HSE06 predicts that a near-interfacial C_i defect in the SiO$_2$-on-4H-SiC(11$\bar{2}$0) structure (6.4 Å into the 4H-SiC from interface 1, bonded to 1 C + 2 Si at charge +2, bonded to 1 C + 3 Si at charge -2) (remark: one site in one model) has a net spin moment, q = 0 of 2 μB, a C–C bond length, the shortest bond of the C atom, in charge state 0 of 1.369 Å, a partial charge of the carbon atom from intrinsic atomic orbitals, charge state 0 of -0.64 e and a maximum on-site spin moment from Hirshfeld partitioning, on C, charge state 0 of 0.56 μB.